First-principles data

As diffusion in bulk fcc Rh by RPBE (remark: the same calculation in r2SCAN missed its lab check) -> migration barrier of the pair of substitutional As and a vacancy on Rh sites 1.21 eV